Simulation summary

crystal & symmetry & system & method & mean nearest-neighbour distance [Å] & slab thickness between the outermost nuclei [Å] & shortest interatomic contact [Å] \\
\hline
Li$_{5}$TlIn(11$\bar{2}$0) & R3m & 6.8-Å-thick slab & DFT (LDA) & 2.657 & 4.714 & 2.580 \\